Calculated properties

cubic perovskite FeSrO3 (Pm-3m), Zr dopant on a Sr site (Zr_Sr), 1-in-7 replacement; HSE06; total spin magnetic moment of the cell: 30 μB; largest single-site spin moment (m_max): 3.836 μB
orthorhombic AlNa3As2 (Ibam), Sn dopant on an As site (Sn_As), 1-in-16 replacement; r2SCAN; total spin magnetic moment of the cell: 1 μB; largest single-site spin moment (m_max): 0.246 μB
Ba3InS4Cl (I4/mcm), neutral Cl-on-S antisite, 36-atom cell; PBEsol; total spin magnetic moment of the cell: 1 μB; largest single-site spin moment (m_max): 0.192 μB
orthorhombic WYN3 (Pmc21), neutral native N interstitial (N_i), calculated in a cell of 30 atoms; PBEsol; total spin magnetic moment of the cell: 1 μB; largest single-site spin moment (m_max): 0.209 μB
orthorhombic Al4CaSrO8 (Imm2), neutral native Al interstitial (Al_i), calculated in a cell of 42 atoms; MS1; total spin magnetic moment of the cell: 1 μB; largest single-site spin moment (m_max): 0.114 μB
trigonal PbCoIrO6 (P312), neutral O vacancy defect (Vac_O), calculated in a cell of 27 atoms; HISS (remark: doubtful: the cells may be in different spin or electronic states, so their differences needn't come from the stated change); total spin magnetic moment of the cell: 6.005 μB
tetragonal In2Ba2O5 (P4/mmm), Ge dopant on an In site (Ge_In), dopant: Ge, 25%; DSH (remark: doubtful); total spin magnetic moment of the cell: 0.500 μB; largest single-site spin moment (m_max): 0.046 μB
monoclinic Ga4InNAs4 (Cm), neutral As-on-Ga antisite defect (As_Ga) (site 4 of 4), calculated in a cell of 30 atoms; GAM (remark: doubtful: the k-mesh, or the interpolation on it, may be too coarse); total spin magnetic moment of the cell: 0.222 μB; largest single-site spin moment (m_max): 0.022 μB
InAl3N3P (Pm), neutral Al vacancy (site 1 of 3), 32-atom cell; PBEsol (remark: doubtful: the moment doesn't fit the electron count, so bands are partly filled on this k-mesh); total spin magnetic moment of the cell: 0.848 μB; largest single-site spin moment (m_max): 0.216 μB
Mg3CdZn2S6 (R3m), neutral Zn vacancy (site 2 of 2), 48-atom cell; SCAN+rVV10; total spin magnetic moment of the cell: 1.974 μB; largest single-site spin moment (m_max): 0.375 μB
Sr4N2BrI (R-3m), neutral Sr vacancy (site 1 of 2), 32-atom cell; PBEsol; total spin magnetic moment of the cell: 2 μB; largest single-site spin moment (m_max): 0.513 μB
cubic TaTl3S4 (I-43m), Mo dopant on a Ta site (Mo_Ta), 1-in-4 replacement; BEEF-vdW; total spin magnetic moment of the cell: 0.998 μB; largest single-site spin moment (m_max): 0.696 μB